First-principles data

Formula; Symmetry; Case; Theory; Remark; Highest optical phonon frequency at Γ [cm-1]
TiTe2; R3m; -; rVV10; without LO-TO splitting; 249
L12 AuCu3; Pm-3m, #221; -; DFT-HSE06; without LO-TO splitting; 204
CdPbSTe; Pmm2; -; PET-OMAD-S (machine-learned potential); without LO-TO splitting; 250
CsKPdGe2; P-6m2, #187; (10-10) plane strained biaxially by +2%; DFT (LDA); without LO-TO splitting; 370
Hf2SnSSe5; Cm, #8; [010] axis strained uniaxially by +1%; rVV10; without LO-TO splitting; 281
Sr2OIBr; Ima2, #46; biaxially strained by +1.5% in the (100) plane, cell otherwise fixed; DFT-PBEsol; without LO-TO splitting; 459
Li2Hg2PSb; R3m, #160; -; SevenNet-0 (machine-learned potential); "doubtful: it relaxed to a cell whose proportions differ from the given one's by over 8%; without LO-TO splitting"; 283
CsCl-type ruthenium aluminide; -; [111] axis strained uniaxially by -4.5%; CHGNet 0.3.0 (machine-learned potential); without LO-TO splitting; 240
CsAgH4N2; Pm, #6; -; PET-OMAD-S (machine-learned potential); without LO-TO splitting; 3269
CdHg6Te7; R3m, #160; in the MgHg6Te7 lattice; PET-OMAD-S (machine-learned potential); without LO-TO splitting; 150
Nb4CuGa; I422, #97; -; DFT-HSE06; without LO-TO splitting; 288
K2BaCdBiSb; I212121; -; DFT-r2SCAN; without LO-TO splitting; 145
ScGaAl; Pmma, #51; -; PET-MAD-S 1.6 (machine-learned potential); without LO-TO splitting; 419
B2 PtAl; -; -; DFT-r2SCAN; without LO-TO splitting; 223
AlB4N5; R3m, #160; -; PET-OMat-S+D3(BJ) (machine-learned potential); without LO-TO splitting; 1243
V2SiMoC4; P3m1, #156; (0001) plane strained biaxially by -0.5%; DFT-PBEsol; without LO-TO splitting; 749
CsInW2O8; P-3m1, #164; (10-10) plane strained biaxially by -2%; DFT-r2SCAN; without LO-TO splitting; 1024
CsSnH; Ama2; -; DFT-PBEsol; without LO-TO splitting; 1522
LuYO3; P2_1/m, #11; in the LaYO3 lattice; r2SCAN+D3(BJ); without LO-TO splitting; 555
VNiAs; P-62m, #189; -; MACE-MPA-0 (machine-learned potential); without LO-TO splitting; 281
SrPt2; Fd-3m, #227; -; DFT-PBEsol; without LO-TO splitting; 197
CsKAg2ZrS4; P2; +1.2% biaxial strain in the (010) plane; DFT-r2SCAN; without LO-TO splitting; 369
AgPt; P4/nmm, #129; -; HSE12; without LO-TO splitting; 180
Ga3AsSb2; Pmm2, #25; -; DFT-PBEsol; without LO-TO splitting; 241